Simulation summary

With ωB97X-D3(BJ), we obtain for the reactant complex of the gas-phase oxidative addition Ru(CH3)Cp(CO) + Cl2 → Ru(CH3)CpCl2(CO) (singlet) an entropy relative to the separated reactants at 298 K and 1 bar of -154.8 J/(mol K) and an overall charge on the first reactant's atoms by Hirshfeld (stockholder) partitioning of 0.00 e. With PBEsol ΔSCF on r²SCAN+rVV10 geometries, we obtain for an O atom (in a molecule with no bond to the surface; bonded to H and Si; accepting an H bond from O, donating an H bond to O) of intact adsorbed SiMe3(OH) on amorphous SiO$_{2}$ surface with OH at an areal density of 4.1 nm⁻² (at a coverage of 0.69/nm²) (remark: its lab check passed, but had no case like this; one small patch, and a learned potential made the glass; the surface is metastable, as it has a lower form) an O 1s core-level binding energy (CLBE, from the surface's pre-adsorption vacuum level, aligned to one measured peak) of 537.76 eV and a XPS chemical shift of O 1s from the substrate component of -0.40 eV. Calculations on the aqueous cleavage of the Si-H bond of SiH2(GeH3)-H (a cluster model of SiGe) by OH⁻ with N(CH3)4⁺ (3 further explicit waters, etchant at 1 mol/L, its parts already together, associative path) with r²SCAN-D4/SMD//B3LYP-D4 (remark: this method missed its lab check; the change with temperature is unreliable) yield a per-bond log10 TST rate (rate in s⁻¹) for 1 M preassociated etchant at T = 80 °C of 1.6. Calculations on the removal of one surface atom as GaF3(g) on GaN(0001), with three F for every four top Ga atoms, after replacing 2.9 N per nm² by 3 F each (1.05 nm² cell) with r²SCAN+rVV10 (remark: not checked against measurements; a rebuilt layer, which a real surface needn't reach; an upper bound; the polar slab has an unscreened field) yield an energy required for removal at the least strongly held site found, any ligands being taken from the surface of 2.23 eV. Calculations on the reaction Si-N + HCl → Si-Cl + H-N of one molecule with one Si-N bond in Si$_{52}$N$_{56}$H$_{16}$ supercell representing Si-rich amorphous SiN:H with 13 at% H (at one 1.73 Å bond picked as typical, with the attacked Si bonded to 1 H, 2 N and 1 Si, and the leaving N to 3 Si at angles of 108° and 127° to the bond) with r²SCAN+rVV10 (remark: the glass is a bond-switching model; the highest of 2 saddles; rough, as the saddle's unstable mode wasn't resolved; the attacked bond doesn't fully break; a higher saddle may lie on the way) yield a ΔE$_{ZPE}$ at the TS (vs. free gas + empty glass) of 0.13 eV. Calculations on Bi replacing Te in cubic Mg$_{3}$CdTe$_{4}$ (P$\bar{4}$3m) (atomically ordered alloy) with DD-RSH-CAM (remark: spin-orbit coupling matters here, and is left out; this method missed its lab check) yield a (3+/2+) thermodynamic transition level above the valence band edge of 0.41 eV, a (3+/2+) thermodynamic transition level below the conduction band edge of 2.94 eV, a (0/1-) thermodynamic transition level above the valence band edge of 1.43 eV and a (0/1-) thermodynamic transition level below the conduction band edge of 1.93 eV. Calculations on the vapor-phase ligand metathesis of TiH$_{2}$F$_{2}$ with SiH$_{4}$ giving TiH$_{3}$F and SiH$_{3}$F with ωB97X-D3(BJ) yield a Ti–F interatomic distance for the bond that reacts in the first reactant of 1.74 Å, a Mayer bond order of the reacting Ti-F bond in the first reactant of 0.98, a Ti Hirshfeld charge (first reactant) of 0.68 e, a second reactant's reacting Si–H bond length of 1.48 Å, a Si-H Mayer BO (reacting bond, reactant 2) of 0.96 and a Hirshfeld partial charge on the Si atom of the second reactant of 0.29 e. With r²SCAN with HSE06 band edges, we obtain for Y replacing Si in beta-silicon nitride (P6$_{3}$/m) (remark: the carriers may be the host's own; a charge may not be stable; an unsure finite-size correction; less sure for a partly filled d or f shell; the host's gap may be too narrow; this method missed its lab check) a (1-/3-) thermodynamic transition level above the valence band edge of 5.70 eV and a (1-/3-) thermodynamic transition level below the conduction band edge of 0.06 eV. Calculations on Si diffusion along the coincidence interface of Cu(111) with N-terminated WC-type TaN(0001) (matched at 4:3 surface cells, rotated by 30°, TaN strained by -0.6% and -0.6%) with PBEsol (remark: the same calculation in r2SCAN missed its lab check; an idealized interface) yield an excess energy of Si on a substitutional site over the most favorable Si configuration there of 0.00 eV and an energy of the Si_Cu–V_Cu pair relative to the most stable Si state there of 0.43 eV. With r²SCAN + T-matrix, we obtain for S on a lattice site in silicon (Si) (defect charge of +2) (remark: not checked against measurements) a f$_{res}$,min from the phonon scattering phase shifts, sharp or broad resonance of 7.6 THz. Calculations on an O atom (bonded to 2 Ga and 2 Zn; 3.57 Å from the defect) at an O vacancy with one H 2.5 Å away (charge -1; as H on metal; the missing O was bonded to 1 Ga and 2 Zn; the metals nearest to the vacant site are Ga at 1.6 Å, Zn at 1.7 Å, Zn at 2.2 Å, Ga at 2.9 Å and Ga at 3.3 Å) in amorphous gallium zinc oxide with an atomic Ga:Zn ratio of 1:1 with HSE06 on r²SCAN geometries (remark: such values missed their lab check; a learned potential made the glass; metals trap two of the electrons) yield a ¹⁷O quadrupolar coupling constant C_Q of -3.28 MHz. With HISS, we obtain for O on As's site in zinc-blende AlAs (F-43m) (net spin 1 μB at charge 0 and 0 μB at charge -1) (remark: such values missed their lab check) a vertical electron photoionization energy of the defect in charge state -1 of 1.69 eV and a vertical emission energy for radiative hole capture at charge state -1 of 0.69 eV. With HSE06, we obtain for Al replacing Sn next to Zn replacing Sn in rutile tin dioxide (P4$_{2}$/mnm) (charge -2, spin 1/2, about Cs symmetry, nucleus: O with 1 Al at 1.96 Å and 2 Sn at 2.05 to 2.06 Å, 2.69 Å from the atom with the most spin, mean of 2 alike) an oxygen-17 hyperfine interaction tensor eigenvalue closest to zero of 0.53 MHz, a ¹⁷O HFC principal value A$_{ii}$ (second largest in magnitude) of 0.67 MHz, a largest-magnitude principal value of the ¹⁷O hyperfine tensor of -11.4 MHz and an A$_{iso}$^core(¹⁷O) of 3.08 MHz. With LAK with a full core hole on r²SCAN geometries, we obtain for an O atom (neighbours Zn at 1.93 Å (which has 3 O), Zn at 2.01 Å (4 O), In at 2.18 Å (6 O), In at 2.20 Å (5 O); 2.59 Å from the defect) at an O vacancy (charge +2; the missing O was bonded to 3 In and 1 Zn; nearest metals In at 2.2 Å, Zn at 2.2 Å, In at 2.5 Å, In at 2.5 Å and Zn at 3.2 Å) in amorphous indium zinc oxide with an atomic In:Zn ratio of 1:2 (remark: such values missed their lab check; a learned potential made the glass; includes a lasting rearrangement of the glass) an O K-edge absorption onset shift relative to the same atom without the defect of -0.43 eV and an O K-edge NEXAFS centroid shift referenced to the same atom without the defect of -0.07 eV. With r²SCAN+rVV10, we obtain for the reaction O-H* + Ga(NMe2)3 → O-Ga(NMe2)2* + HNMe2 (first ligand exchange) on hydroxylated α-phase Al$_{2}$O$_{3}$(0001) at 15.3 bridging OH per nm² (1.37 nm² supercell) (remark: other bonds change too) a ZPE correction to the reaction energy from separated reactants to separated products of 0.00 eV. Calculations on the C_Si substitutional defect at the (113) twin boundary in C54-type TiSi$_{2}$ (1 solute atom per 0.72 nm², axes chosen with a < b < c) with r2SCAN (remark: not checked against measurements; may depend strongly on the coverage; the fracture surfaces are metastable) yield a free-surface segregation energy from its most stable form, off the lattice sites beside an empty Si site, in bulk TiSi2 (negative if bound) (solute left where the cleavage finds it) of -1.88 eV. Calculations on 2H-WS2 (P63/mmc) with Sb on 1% of the S sites (3.7×10²⁰ cm⁻³) (bulk layered crystal, periodic array of neutral dopants, at the undoped r2SCAN+rVV10 lattice, no spin-orbit coupling) with TASK on r²SCAN+rVV10 geometries (remark: the same calculation in HSE06 missed its lab check) yield a hole Drude effective mass of 0.731 m_e and an ω$_{p}$ (unscreened) of 0.833 eV. Calculations on AlH(CH$_{3}$) adsorbed on the mixed aluminum/iridium-terminated (110) face of IrAl already covered with 2.9 CH$_{2}$CHCH$_{2}$ species per square nanometer (surface cell area 1.02 nm²) with rev-vdW-DF2 (remark: a bond is so stretched that an adsorbate may be little more than its pieces) yield a net charge of the adsorbed species by Bader analysis of 1.00 e, an adsorption-induced work function change of -0.17 eV and a maximum harmonic vibrational wavenumber of the adsorbate of 3006 cm-1. Calculations on Mg replacing Ga next to Se replacing As in gallium arsenide (GaAs) (minimum-energy configuration at every charge state) with r2SCAN yield a minimum principal component of the elastic dipole tensor for q = 0 (positive = expansive) of 3.4 eV, a middle principal value of the elastic dipole tensor P$_{ij}$ at q = 0 (positive = expands the crystal) of 4.3 eV and a largest eigenvalue of the defect force-dipole tensor at charge 0 (positive when the defect expands the lattice) of 4.3 eV. Calculations on an In atom (bonded to 6 O; 2.42 Å from the defect) at interstitial H (charge -1; as a hydroxyl; nearest metals In at 2.4 Å, Ga at 2.5 Å, In at 2.8 Å, In at 2.8 Å and In at 3.2 Å) in non-crystalline In–Ga–Zn oxide with [In]:[Ga]:[Zn] = 2:1:1 with HSE06 on r²SCAN geometries (remark: such values missed their lab check, which had only other elements; a learned potential made the glass; it may ionize in a larger cell; metals trap two of the electrons, and in HSE06 such forms are almost never as stable as charge +1; includes a lasting rearrangement of the glass) yield a nuclear quadrupole interaction constant C_Q(¹¹⁵In) of 183 MHz. Calculations on the recoil ejection of SiH from the surface of 4H-SiC(0001), with one H on each top Si atom (kick along the outward normal to the group SiH as a whole, which has 3 Si-C bonds to the surface and whose Si lies 1.49 Å below the highest atom, 0.98 nm² cell at 0 K) with r²SCAN molecular dynamics (remark: not checked against measurements) yield a minimum recoil energy for ejection of 12.9 eV and an E$_{th}$(recoil)/E$_{removal}$(frozen atoms) of 1.25. With ωB97M-V/SMD//B3LYP-D4, we obtain for the third transition state in the aqueous cleavage of the Si-N bond of SiF2-NH in the ring SiF2NH(SiH2NH)3 (a cluster model of silicon nitride) by F⁻ (3 further explicit waters, etchant at 1 mol/L, associative path; at this point: Si-F forms) a Wiberg bond index (WBI) for the Si-N bond to the departing group of 0.47, a net atomic charge of the silicon centre from intrinsic atomic orbitals of 1.87 e, an IAO charge on the leaving N of -0.93 e and a Wiberg bond index of the forming Si–F bond of 0.15. Calculations on Ti2Ni-type Mg$_{2}$Pd (r2SCAN-optimized geometry) with HSE06 + Boltzmann transport with a constant relaxation time (remark: the same calculation in r2SCAN missed its lab check on Hall coefficients for a constant mean free path) yield a weak-field ordinary Hall coefficient at 295 K of -2.84 ×10⁻¹⁰ m³/C. With RPBE, we obtain for cubic purple plague (AuAl$_{2}$) (Fm$\bar{3}$m) (cubic fluorite, shear plane (001), shear direction [110], all other σ$_{ij}$ = 0) (remark: not checked against measurements; in r2SCAN an instability sets in before the peak) an engineering shear strain γ$_{m}$ corresponding to the stress maximum of 21 %. Calculations on an ordered monolayer of the phosphonic acid C11H25O3P (R-PO(OH)2 → RPO3H* + H*, R = undecyl, H* on a surface anion) on clean rutile TiO$_{2}$ (110) surface with BEEF-vdW on rev-vdW-DF2 geometries (remark: not checked against measurements; sensitive to the slab's thickness; a small difference, which magnifies errors; at one density or more, protons moved, so the layer isn't quite the equation's product) yield a ΔE per added molecule (2.61 → 3.49 molecules/nm², ΔE < 0 favorable) of -1.8 eV. With ωB97M-V/SMD//B3LYP-D4, we obtain for solution-phase Si–Br scission by HF (halogen-etched silicon model cluster SiH$_{2}$(SiH$_{3}$)–Br, water as solvent) (explicit solvation by 3 further H2O, 1 mol dm⁻³ etchant, by an associative mechanism) (remark: this method missed its lab check; no saddle was found, so a constrained structure stands in for it) a Gibbs free energy change ΔG on going from the separated reactants to the second TS (Si–Br scission) at 25 °C of -0.9 kJ/mol. With r²SCAN on r²SCAN+rVV10 geometries, we obtain for an O atom (bonded to C and Ti, and to Ru of the surface; one of 3 alike) of intact adsorbed Ti(OiPr)4 on clean (0001) surface of ruthenium (at a coverage of 0.63/nm²) a Q$_{Bader}$ of O (ground state) of -1.15 e, a Bader charge on O in the core-hole state, including the charge of the hole of -0.73 e and a number of electrons gained by the adsorbate on core-hole formation from Bader analysis, which overestimates the charge transfer of 0.59. Calculations on Si2H6 adsorbed on Mo(110) precovered with 3.6 Br per nm² (1.12 nm² cell) with rev-vdW-DF2 (remark: an adsorbate has partly split; it may split as it lands) yield a d(Si–Si) in the adsorbate of 2.93 Å. With r²SCAN+rVV10//rev-vdW-DF2, we obtain for SiFI3 adsorbed on Si-terminated HfSi(210) (axes b < c < a) (remark: the same calculation in rev-vdW-DF2 missed its lab check; an adsorbate has partly split; some starts fell apart, so it may be short-lived) a surface binding energy of the adsorbate, E$_{b}$ (negative if bound) of -2.62 eV and an E$_{form}$ using HF, SiH$_{4}$, HI and H$_{2}$ gases as references of -5.94 eV. Calculations on gaseous Mn(EtCp)2 (name: bis(ethylcyclopentadienyl)manganese) with G0W0@ωB97X-D3(BJ)//ωB97X-D3(BJ) (remark: not checked against measurements; a ground state's spin is unsure) yield a binding energy of occupied level 13 counted down from the HOMO, degenerate levels counted once of 13.0 eV, a binding energy of occupied level 14 counted down from the HOMO, degenerate levels counted once of 13.4 eV, a binding energy of occupied level 15 counted down from the HOMO, degenerate levels counted once of 13.6 eV, a binding energy of occupied level 16 counted down from the HOMO, degenerate levels counted once of 13.7 eV, a binding energy of occupied level 17 counted down from the HOMO, degenerate levels counted once of 14.5 eV and a binding energy of occupied level 18 counted down from the HOMO, degenerate levels counted once of 15.1 eV. Calculations on the reaction Hf(NH)I$_{2}$* + H* → Hf(NH)I* + HI* on the Hf/N-terminated HfN(100) surface with harmonic transition-state theory on rev-vdW-DF2 (remark: this method missed its lab check on barriers; a lower minimum lies just before the saddle; the saddle is mainly another motion than the bond's breaking; a reactant or product has no intact minimum) yield a log10 k$_{fwd}$ (s⁻¹ per site, unit coverages) at 200 °C of -16.9, a log10 k$_{fwd}$ (s⁻¹ per site, unit coverages) at 300 °C of -11.5 and a log10 k$_{fwd}$ (s⁻¹ per site, unit coverages) at 400 °C of -7.7. With r²SCAN+rVV10, we obtain for ZrCp(NMe2)3 adsorbed on hydroxylated monoclinic ZrO2(-111), with 4.5 bridging OH per nm² (non-dissociative adsorption, θ = 0.75 nm⁻²) (remark: not checked against measurements; partly dissociated, with a bond stretched by over 18%; a bond of the surface opens) an adsorption energy, negative when adsorption is favourable of -1.86 eV.